{"formula": "Mo-Ni-Ir compound Mo2Ni3Ir4", "sg": "C2/m", "xc": "r2SCAN", "⟨V_Bader⟩(Mo) [Å3]": 12.0, "⟨V_Bader⟩(Ni) [Å3]": 10.4, "⟨V_Bader⟩(Ir) [Å3]": 16.1}